[DFT-r2SCAN] NiAs-type IrSn [P6_3/mmc, No. 194]: cell length a = 3.988 Å, unit-cell parameter c = 5.636 Å, mass density = 13.30 g/cm3, mean nearest-neighbour distance = 2.700 Å, minimum interatomic distance = 2.700 Å [measured: a = 3.98, c = 5.56 Å (NiAs type)]
[DFT-r2SCAN] cesium strontium fluoride (CsSrF3) [P4/mbm, No. 127]: cell length a = 6.691 Å, unit-cell parameter c = 4.792 Å
[DFT-r2SCAN] N3Sc2Zr [P-3m1, No. 164], Zr-site Mo (MoZr), 1/4 substitution: cell length a = 3.178 Å, unit-cell parameter c = 7.814 Å, average bond length at the dopant site (6 nearest neighbors) = 2.271 Å, relative variation of the volume per atom = -1.780 %
[DFT-r2SCAN] Al2GaPSb2 [P1, No. 1]: cell length a = 4.194 Å, lattice constant b = 7.276 Å, unit-cell parameter c = 11.08 Å